Simulation summary

compound & case & method & remark & result \\
\hline
gas-phase reaction Ti(NMe2)(OiPr)3 → Ti(NMe2)(OiPr)2 + OiPr & - & ωB97M-V//PBE0-D3(BJ) & not checked against measurements; unsure, as CCSD(T) disagrees & enthalpy of bond dissociation at 298 K 398.8 kJ/mol; Δ$_{r}$G (298 K, 1 bar) 339 kJ/mol; Δ$_{r}$G (500 K, 1 bar) 296 kJ/mol; Δ$_{r}$G (700 K, 1 bar) 253 kJ/mol \\
gas-phase reaction Rh(thd)(CO)2 → Rh(CO)2 + thd & thd: 2,2,6,6-tetramethyl-3,5-heptanedionato & CCSD(T)//PBE0-D3(BJ) & not checked against measurements & enthalpy of bond dissociation at 298 K 433.8 kJ/mol \\
the gas-phase reaction PbI3 → PbI2 + I & - & CCSD(T)//PBE0-D3(BJ) & - & enthalpy of bond dissociation at 298 K 50.1 kJ/mol \\
the gas-phase reaction TiCl4(OH2) → TiCl4 + H2O & - & CCSD(T)//PBE0-D3(BJ) & not checked against measurements & enthalpy of bond dissociation at 298 K 29.4 kJ/mol \\
gas-phase reaction BiCl3 → BiCl2 + Cl & - & r2SCAN-D4//PBE0-D3(BJ) & not checked against measurements & enthalpy of bond dissociation at 298 K 304.6 kJ/mol \\
gas-phase reaction TiF4(py) → TiF4 + pyridine & py: pyridine & PBE0-D3(BJ) & not checked against measurements & enthalpy of bond dissociation at 298 K 78.7 kJ/mol; entropy of reaction, ΔS$_{rxn}$ (T = 298 K, P = 1 bar) 145 J/(mol K) \\
gas-phase reaction AlH2(OMe) → AlH2 + OMe & - & ωB97M-V//PBE0-D3(BJ) & not checked against measurements & enthalpy of bond dissociation at 298 K 483.8 kJ/mol; Δ$_{r}$G (298 K, 1 bar) 439 kJ/mol; Δ$_{r}$G (500 K, 1 bar) 407 kJ/mol; Δ$_{r}$G (700 K, 1 bar) 377 kJ/mol \\
gas-phase reaction MnF2 → MnF + F & - & CCSD(T)//PBE0-D3(BJ) & - & enthalpy of bond dissociation at 298 K 538.4 kJ/mol \\
gas-phase reaction Sn(OH) → Sn + OH & - & r2SCAN-D4//PBE0-D3(BJ) & not checked against measurements; spin-orbit coupling is treated only roughly & enthalpy of bond dissociation at 298 K 345.9 kJ/mol \\
gas-phase reaction GeCl2(NMe2)2 → GeCl(NMe2)2 + Cl & - & ωB97M(2)//PBE0-D3(BJ) & - & enthalpy of bond dissociation at 298 K 400.8 kJ/mol \\
gas-phase reaction Zr(NEt2)(OMe)3 → Zr(OMe)3 + NEt2 & - & PBE0-D3(BJ) & not checked against measurements & enthalpy of bond dissociation at 298 K 337.9 kJ/mol; entropy of reaction, ΔS$_{rxn}$ (T = 298 K, P = 1 bar) 195 J/(mol K) \\
gas-phase reaction MoCl4(NMe2) → MoCl4 + NMe2 & - & CCSD(T)//PBE0-D3(BJ) & not checked against measurements & enthalpy of bond dissociation at 298 K 191.7 kJ/mol \\